Computed values

r2SCAN+rVV10 gives Si(nPr)(OMe)3 adsorbed on hydroxylated anatase TiO2(001), with 4.7 terminal OH per nm² (undissociated, 0.78 molecules/nm²) (remark: the real surface's reconstruction is left out) a shortest bond from adsorbate O to surface Ti of 2.04 Å, a shortest bond from adsorbate Si to surface O of 1.71 Å, a shortest hydrogen bond (O-H···O, from the surface's H to the acceptor) of 2.06 Å, a largest change in Si-O bond length on adsorption of 0.186 Å, a largest change in Si-C bond length on adsorption of 0.020 Å and a largest change in C-O bond length on adsorption of 0.011 Å.
r2SCAN+rVV10 gives O2/C54-TiSi2(001), clean surface (undissociated, 0.64 molecules/nm²) (remark: the thin slab distorts; the surface is metastable, as it has a lower form; at best metastable, as a reacted form is lower in r2SCAN+rVV10) a shortest bond from adsorbate O to surface Ti of 1.89 Å, a shortest bond from adsorbate O to surface Si of 1.73 Å and a largest change in O-O bond length on adsorption of 0.241 Å.